Simulation summary

Ca₂Ti₂As₂OCl₂ [I4/mmm], +1.5% biaxial strain in the (001) plane by HSEsol -> magnetic moment 0.21 Bohr magnetons per atom
Hf₂Mn₄Al₃ [P-3m1] by LDA -> magnetic moment 0.33 Bohr magnetons per atom